Computed values

hilgardite-type Eu$_{2}$B$_{5}$O$_{9}$Cl by DFT (r2SCAN) → separation of the two highest valence bands in the VBM spin channel 0.00 eV
Ba$_{6}$AmCl$_{2}$F$_{12}$ [No. 174] by DFT (r2SCAN) → separation of the two highest valence bands in the VBM spin channel 0.00 eV